Calculations on the reaction O-H* + MoO2Cl2 → O-MoO2Cl* + HCl at a full inhibitor layer of (dimethylamino)trimethylsilane (bound by SiMe3(NMe2) + H* → SiC3H9* + C2H7N; 2.7 per nm²), less one molecule per cell, on amorphous Al₂O₃ with 7.2 OH/nm² (10 Pa gas pressure, 1.11 nm² cell) with transition-state theory on r²SCAN+rVV10 (remark: not checked against measurements; one patch of a glass that a learned potential made; the slab has a lower form; with estimated vibrations) yield an activation energy for reaction out of the adsorbed state from the Arrhenius equation at 400 °C of 0.72 eV, a log10 of the prefactor of the reaction from the adsorbed state in s⁻¹ at 400 °C of 13.2, a log10 of the first-order rate constant for reaction of the adsorbed species, in s⁻¹, at 400 °C of 7.8, a log10(k_−1/s⁻¹) for the reverse step at 400 °C of 10.6 and a log10 of the reactive uptake coefficient at 400 °C of 0.0.

Calculations on the gas-phase reaction Ti(C5Me5)(NMe2)3 → Ti(C5Me5)(NMe2)2 + NMe2 with PBE0-D3(BJ) yield a Ti-L bond length in the reactant (L = leaving ligand, bound through N) of 1.932 Å, an overall Wiberg-Mayer bond order between the leaving ligand and the rest of the complex of 0.91, a relaxed force constant (1/compliance constant) of the scissile bond of 257 N/m, an atoms-in-molecules (AIM) charge on the leaving ligand in the reactant of -0.54 e and a ΔE_elec for dissociation into unrelaxed fragments of 316 kJ mol⁻¹.

With rev-vdW-DF2, we obtain for the reaction MoOI4* → MoOI3* + I* on Si-terminated hexagonal MoSi2(10-11) (remark: the saddle has no imaginary mode on a rigid slab; the saddle is mainly another motion than the bond's breaking; further bonds break past the saddle) a stretched Mo-I bond length in the TS geometry (bond breaking) of 2.94 Å, a Q_ads^TS (Bader, net) of -1.98 e and a ZPE correction to Ea,fwd of -0.01 eV.

Calculations on an O atom (neighbours Ga at 1.86 Å (which has 4 O), Ga at 1.90 Å (4 O), In at 2.19 Å (5 O); 2.61 Å from the defect) at interstitial H (charge -1; as H on metal; nearest metals Zn at 1.7 Å, Ga at 1.7 Å, Zn at 2.3 Å, Zn at 2.7 Å and Ga at 3.1 Å) in amorphous 4:1:1 indium-gallium-zinc oxide with LAK on r²SCAN geometries (remark: such values missed their lab check; a learned potential made the glass; usually not the lowest form at this charge) yield a ¹⁷O C_Q of 5.47 MHz and an asymmetry ηQ of the quadrupole coupling tensor of 0.17.

With CCSD(T)//ωB97X-D3(BJ), we obtain for the gas-phase dissociative ionization e⁻ + dmamp → (CH3)2NCH2C(CH3)2 + O⁺ + 2 e⁻ (parent molecule: 1-dimethylamino-2-methyl-2-propoxyl radical) (remark: not checked against measurements) a thermodynamic threshold energy at 0 K of 17.36 eV.

With r²SCAN + T-matrix and Boltzmann transport, we obtain for a chlorine substitutional (Cl(C)) in carbon [#227] (net charge +2, 1 unpaired e⁻, 1E20 defects/cc, free-carrier scattering omitted) (remark: this method missed its lab check on dopants that give free carriers; leaves out scattering by the defect's spin or reorientation) a mean inverse phonon lifetime at 4 THz from defect-induced force-constant changes alone of 0.89 ns⁻¹, a mean inverse phonon lifetime at 6 THz from defect-induced force-constant changes alone of 6.0 ns⁻¹, a mean inverse phonon lifetime at 8 THz from defect-induced force-constant changes alone of 37 ns⁻¹, a mean inverse phonon lifetime at 12 THz from defect-induced force-constant changes alone of 190 ns⁻¹, a mean inverse phonon lifetime at 16 THz from defect-induced force-constant changes alone of 150 ns⁻¹ and a mean inverse phonon lifetime at 24 THz from defect-induced force-constant changes alone of 110 ns⁻¹.

Calculations on the reaction cyclo[C(CHC)CCCHCH]* → cyclo[CCCCHCH]* + CHC* on Ru(10-15) with harmonic transition-state theory on optB88-vdW//rev-vdW-DF2 (remark: the same calculation in rev-vdW-DF2 missed its lab check on barriers) yield a log10 of the forward rate coefficient in s⁻¹ at 200 °C of 1.5, a log10 of the forward rate coefficient in s⁻¹ at 300 °C of 3.6, a log10 of the forward rate coefficient in s⁻¹ at 400 °C of 5.0 and a log₁₀(k_−1/s⁻¹), reverse step, per site with θ = 1 for each reacting adsorbate, T = 300 °C of 3.5.

Calculations on a pair of neutral O and Ba atoms in vacuum (most stable electronic state found, plus sign indicates excess positive charge on the Ba side) with scalar-relativistic r²SCAN yield a dipole moment at a separation of 0.5 Å of 0.40 D, a dipole moment at a separation of 0.6 Å of 3.59 D, a dipole moment at a separation of 0.7 Å of 3.92 D, a dipole moment at a separation of 0.8 Å of 3.53 D, a dipole moment at a separation of 0.9 Å of 2.28 D and a dipole moment at a separation of 1 Å of 1.14 D.